DFT results

Fe2Zr3Si4 (C2/m, No. 12), (010) face, 7.8 Å slab; DFT-LDA; density of states within about 0.2 eV of the Fermi level: 0.749 states/eV per atom; spin polarisation near the Fermi level: -17.13 %; largest spin moment on one atom: 2.236 μB
KZnP (P6_3/mmc, No. 194); HSE; theoretical widest gap near the Fermi level: 1.633 eV; theoretical gap between filled and empty levels: 1.633 eV